Calculated properties

At the HSE06 on r2SCAN geometries level, an O atom (bonded to 2 In and 1 Ga; 3.70 Å from the defect) at interstitial H (charge -1; as H on metal; nearest metals Ga at 1.8 Å, In at 2.0 Å, Ga at 2.9 Å, In at 2.9 Å and In at 3.0 Å) in non-crystalline InGaZnO₄ (remark: such values missed their lab check; a learned potential made the glass; usually not the lowest form at this charge) shows a ¹⁷O quadrupolar coupling constant C_Q of 3.58 MHz.